DFT results

With GFN1-xTB (tight binding), we obtain for GeSi₂N₄ [Pm] (+3% (001) biaxial strain) a theoretical bandgap energy of 3.59 eV.
With DFT (LDA), we obtain for Al₄N₃P [Pm] (+1% (001) biaxial strain) a theoretical bandgap energy of 0.50 eV.
With vdW-DF-cx, we obtain for InSbTe₃ [C2/m] a volume of 31.4 Å³ per atom.
Calculations on Pb2TeO5 [C2/m] with DFT-r2SCAN yield an E_f of -1.18 eV atom⁻¹.